amorphous multicomponent oxide with In, Ga and Zn cations in a mole ratio of 5:1:3, 12 O atoms (those within 4 Å of the defect) at interstitial H (charge -1; as H on metal; nearest metals In at 1.8 Å, Zn at 1.9 Å, In at 2.3 Å, Ga at 2.5 Å and Zn at 3.4 Å) / r2SCAN (remark: not checked against measurements; a learned potential made the glass; usually not the lowest form at this charge; without the cell's charged background, about 0.2 eV higher per unit of positive charge) / mean initial-state O 1s binding-energy shift (relative to the same atoms without the defect) -0.15 eV
cubic boron monoarsenide, Ti atom occupying a B lattice site (Ti(B)), neutral charge state, 1 unpaired electron, off-site Ti, resembling a vacancy–interstitial pair / PBEsol (remark: its small supercell probably lowers the symmetry; rough, as its electronic state depends on the k-points; sensitive to a small gap between the defect's levels) / on-site force constant of Ti (softest direction) 19.4 eV/Å² / on-site force constant of Ti (intermediate direction) 20.7 eV/Å² / on-site force constant of Ti (stiffest direction) 24.9 eV/Å²
cubic indium sesquioxide, Cr atom occupying an In lattice site (Cr(In)), In site surrounded by 6 O atoms averaging 2.19 Å away, m_tot(q = +1) = 2 μB, m_tot(q = 0) = 3 μB, q = 0 not in its ground-state configuration / HSE06 (remark: the host also self-traps holes; such energies were too low in their lab check) / vertical emission energy if radiative (hole capture at charge 0) 0.51 eV
H atom transfer from adsorbed Mo(OH) to the Si-terminated Mo3Si(110) surface, leaving MoO* / RPBE//rev-vdW-DF2 (remark: this method puts whole depositions too far uphill) / reaction energy (each species adsorbed separately) 0.21 eV
gaseous IrH(chd), name: (1,3-cyclohexadiene)hydridoiridium / binary-encounter-Bethe (BEB) theory on Hartree-Fock orbitals with an ωB97M-V threshold (remark: not checked against measurements; Hartree-Fock's electronic state may differ from DFT's) / electron-impact ionization rate coefficient (Maxwellian electrons, kT = 2 eV) 1e-15 m³/s / electron-impact ionization rate coefficient (Maxwellian electrons, kT = 3 eV) 6.3e-15 m³/s / electron-impact ionization rate coefficient (Maxwellian electrons, kT = 5 eV) 3.4e-14 m³/s / electron-impact ionization rate coefficient (Maxwellian electrons, kT = 10 eV) 1.6e-13 m³/s
the aqueous cleavage of the Si-C bond of SiF3-CH3 (a cluster model of a low-k organosilicate) by OH⁻, 2 further explicit waters, etchant at 1 mol/L, associative path / DLPNO-CCSD(T)/CBS//B3LYP-D4 plus ωB97M-V/SMD solvation (remark: this method missed its lab check; the change with temperature is unreliable) / log10 of the Eyring rate per bond in s⁻¹ (80 °C, 1 mol/L of etchant) -9.6
fluorine interstitial (F_i) in amorphous In-Ga oxide with In:Ga = 2:1, site where it relaxes to a fluoride ion in the -1 charge state, d(F–Ga) = 2.04 Å, d(F–In) = 2.41, 2.49 Å, EF = EC, μ_F = ½E(F2) / HISS (remark: a learned potential made the glass; not checked against measurements; one site in one model) / formation energy (charge -1) -3.60 eV
unsupported 6-cation-layer slab model of the brookite TiO2 (001) surface, 9.2 × 5.4 × 5.1 Å cell setting, surface peroxide formed by adding 2 O per face per 50 Å² cell / one-shot HSE06 on r2SCAN+rVV10 orbitals and geometries (remark: this method missed its lab check; the k-mesh can miss a band edge) / ionisation energy (from the bulk band edge, face with the higher vacuum level) 8.43 eV / ionisation energy (from the bulk band edge, face with the lower vacuum level) 8.35 eV